rhombohedral Ti<sub>6</sub>TaIn [R-3m]; r²SCAN; wavelength of the dip in reflectivity: 490 nm; dip reflectivity R<sub>dip</sub>: 47 %
rhombohedral Ac<sub>2</sub>SeF<sub>4</sub> [R-3m]; HSE06; computed E<sub>g</sub>: 4.74 eV
NdRu2P2 [I4/mmm]; r²SCAN; volume-normalised absorption cross-section of a small spherical particle in water over 400–700 nm: 16 μm²/μm³; volume-normalised absorption cross-section of a small spherical particle in water over 700–1350 nm: 7.2 μm²/μm³
rhombohedral ZrCo<sub>3</sub>B<sub>2</sub> [R-3m]; r²SCAN; volume-normalised absorption cross-section of a small spherical particle in water over 400–700 nm: 14 μm²/μm³; volume-normalised absorption cross-section of a small spherical particle in water over 700–1350 nm: 3.7 μm²/μm³